[PBEsol on r²SCAN+rVV10 geometries] isolated slab with 8 metal-atom layers built from bulk ferroelectric Pca21 HfO₂ in the (101) orientation, polar axis c, with 3 × (O replaced by 2 F) on each face per 36 Å² cell (remark: not checked against measurements; it may have no barrier to the lower form; only metastable): vacuum level offset ΔE_vac (positive polar face minus negative polar face) = -1.45 eV
[PBEsol on r²SCAN+rVV10 geometries] isolated slab with 4 metal-atom layers built from bulk ferroelectric Pca21 Hf₀.₅Zr₀.₅O₂ in the (001) orientation, polar axis c, Hf and Zr in alternate planes, with 2 H2O taken up on each face and 1 × (H⁺ taken off on the positive face and H⁺ added on the negative face) per 26 Å² cell (remark: not checked against measurements; sensitive to the arrangement of H): vacuum level offset ΔE_vac (positive polar face minus negative polar face) = 0.38 eV
[r²SCAN+rVV10] isolated slab with 3 metal-atom layers built from bulk ferroelectric Pca21 ZrO₂ in the (001) orientation, polar axis c, with 1 × (OH⁻ added on the positive face and H⁺ added on the negative face) per 27 Å² cell (remark: not checked against measurements; sensitive to the arrangement of H): vacuum level offset ΔE_vac (positive polar face minus negative polar face) = -0.25 eV